DFT results

SrCoGa4 (space group Pmma), (100) face, terminated by Ga over Ga and SrCoGa and, on the other side, terminated by Ga over SrCoGa by r2SCAN => mean surface energy 1.20 J/m², mean tensile surface stress averaged over directions -0.5 N/m